DFT results

HSE12 run on Mg2ZnCd3Se3Te3 (space group Cm) (remark: doubtful: it includes the strain energy of another functional's geometry) finished: energy relative to the composition-weighted average of MgCdSeTe and ZnCdSeTe in their R3m forms = -0.039 meV/atom